Compound, Symmetry, System, Method, Remark, Result
InGa2AsSb2, P3m1, -4.5% biaxial strain in the (10-10) plane, r²SCAN, -, c-axis lattice parameter 10.19 Å; density 5.810 g/cm3; nearest-neighbor distance averaged over all atoms 2.561 Å; shortest Ga–X distance (X in the first shell) 2.528 Å; distance from Ga to its farthest first-shell neighbor 2.643 Å; out-of-plane strain normal to (101̄0) 3.495 %
titanium trialuminide (TiAl₃), Pmmm, -, r²SCAN, doubtful: two programs disagree under PBEsol, c-axis lattice parameter 5.504 Å